BEEF-vdW gives In incorporated on the W sublattice (InW) (site 2 of 2) in gamma-WO₃ (1 of 8 replaced) (remark: doubtful: it includes the strain energy of another functional's geometry) a substitutional energy of 8.41 eV.